1. (2×1)-reconstructed Ge(100) surface with each dimer atom capped by a single H, etch step (*Ge)2(*GeH)GeH + HCl(g) → (*Ge)2GeHCl + *GeH2 (HCl breaking the Ge-Ge dimer bond), supercell cross-section 1.28 nm²: r2SCAN+rVV10 ZPE correction to E<sub>a</sub> (adsorbed state → TS) -0.06 eV, vibrational zero-point correction to the saddle-point energy relative to the infinitely separated reactants -0.04 eV, ΔE<sub>ZPE</sub> of adsorption into the pre-reaction state 0.02 eV, ΔE<sub>ZPE</sub> for forming the product from the separated reactants 0.05 eV
2. otherwise H-covered Si(110), reaction SbH3(g) → SbH2* + H* (dissociative adsorption) at two bonded surface atoms (bare Si and bare Si), 1.25 nm² cell: r2SCAN+rVV10 zero-point vibrational energy (ZPVE) correction to the barrier height, measured from the adsorbed state -0.01 eV, ZPE contribution to the saddle-point energy relative to the separated reactants 0.03 eV, ZPE(adsorbed state before reaction) − ZPE(separated reactants) 0.04 eV, difference in zero-point energy between the product and the separated reactants (product minus reactants) 0.09 eV